Calculated properties

Formula, Space group, Method, Remark, Result, measured
Ag2AsGaO4, P-3m1, PBEsol, without LO-TO splitting, highest optical phonon frequency at Γ 651 cm⁻¹, -
tetragonal YAg₂, #139, PET-OMAD-S (machine-learned potential), -, frequency of the lowest Γ-point optical mode (negative values denote imaginary frequencies) 109.6 cm⁻¹, -
orthorhombic Zr₂PtRuSi₂, #31, r2SCAN, -, Debye temperature (elastic) 447.0 K, -
SiH3Br, Pmn21, HSE06+D3, -, calculated lowest direct bandgap 5.847 eV, -
tetragonal Ca₃Ir₂Au, #123, MACE-MPA-0 (machine-learned potential), -, atomic volume 21.3 Å³ per atom, -
cubic Mn₂CoAl, #216, mBJ, -, total magnetic moment per atom 1.97 μ_B/atom, "saturation moment per atom = 0.487 μB (inverse Heusler, arc-melted)"
monoclinic RbTaOI₂Br₂, #5, rSCAN, doubtful: it includes the strain energy of another functional's geometry, ΔHf -1.68 eV/atom, -
tetragonal BaLaTi₂O₆, #123, PBEsol, -, ΔHf -3.31 eV/atom, -
ScHfTi4, P-6, r2SCAN, -, ΔHf 0.04 eV/atom, -
YbMn2Sb2, P-3m1, PBEsol, not the ground state, total magnetic moment per atom 1.09 μ_B/atom, -
Hf4NbVC6, C2/m, PET-OMat-S (machine-learned potential), -, ΔHf -0.81 eV/atom, -
cubic ScCu₄Al, #216, PBEsol, -, ΔHf -0.31 eV/atom, -